First-principles data

compound, case, theory, remark, result
o-Hf₀.₅Zr₀.₅O₂ layer with TiN(111) contacts on both sides and a surplus of 5.6 O atoms per nm², Zr atom (bonded to 6 O at 2.00 to 2.58 Å and 1 Cl at 2.52 Å; bonded to the added Cl; 2.9 Å into the orthorhombic Hf0.5Zr0.5O2 from the electrode's outer plane that the polarization points away from) at Cl on O's site (1.6 Å into the orthorhombic Hf0.5Zr0.5O2 from the electrode's outer plane that the polarization points away from) in a stack, PBEsol ΔSCF on r²SCAN geometries, "atoms' shifts narrowly missed their lab check; one small model of the interface; the oxide has a head-to-head domain wall; a final state screened by an electron from the metal, up to 1 eV under the poorly screened one; the oxide's binding energies are probably too high", offset of the solid's Fermi-referenced Zr 3d binding energy from the vacuum-referenced Zr 3d ionization energy of gaseous ZrF₄ -9.03 eV
gas-phase fragmentation of the WH₅⁻ anion to WH₄⁻ and atomic hydrogen, -, ωB97M-V//ωB97X-D3(BJ), not checked against measurements, ΔE_diss(0 K) 2.81 eV
reaction Co(CO)3(NO)(g) + 3/2 Al(CH3)2Cl(g) → CoAl(s) + 1/2 AlCl3(g) + HCN(g) + 4 CO(g) + 2 H2(g) + CH4(g), -, optB88-vdW//rev-vdW-DF2, "this method missed its lab check, putting depositions too far uphill", "ΔE_rxn (electronic) 2.63 eV; Gibbs reaction energy at 200 °C, all gases at 1 bar each -1.38 eV; Gibbs reaction energy at 300 °C, all gases at 1 bar each -2.09 eV; Gibbs reaction energy at 400 °C, all gases at 1 bar each -2.80 eV"
CHF₃ on the bare RuAl(110) surface, "coverage 1.00 per nm², intact", r²SCAN+rVV10, -, "adsorption-induced deformation energy of the surface 0.00 eV; adsorbate distortion energy 0.01 eV; adsorbate-surface interaction energy E_int at the adsorbed geometry -0.29 eV; ΔEc,nl on adsorption (nonlocal dispersion term) -0.17 eV; zero-point energy change upon adsorption (ΔZPE) 0.01 eV; top harmonic vibrational wavenumber of the adsorbate 3043 cm-1"